fluorite-type LaH2 (Fm-3m) by the RPA on a second structure type (on r²SCAN's orbitals) => relative energy of the rutile form by the RPA 286 meV per atom, absolute RPA energy difference from the rutile form 286 meV per atom